DFT results

Formula & Space group & Method & Remark & Mixing enthalpy with respect to R-3m Au2AgZn4 and R-3m Cu2AgZn4 [meV atom⁻¹] \\
\hline
CuAuAgZn4 & P2/m, monoclinic & PET-OMat-S (machine-learned potential) & doubtful & 9.519 \\